{"compound": "cubic perovskite LiTaO₃", "expt.": "LiTaO3 (R3c): smallest direct gap 4.9 eV (298 K)", "method": "HSE", "calculated lowest direct bandgap [eV]": 4.637}